Calculated properties

formula  space group  functional  total magnetic moment per atom [Bohr magnetons per atom]
MnRuAl  P3m1, no. 156  r2SCAN  0.06
tellurium diiodide (TeI2)  C2/m, no. 12  r²SCAN+rVV10  0.00
NiVSiO5  Cc, no. 9  r²SCAN+U  0.38
SrMn2P2  P-3m1, no. 164  PBE  0.00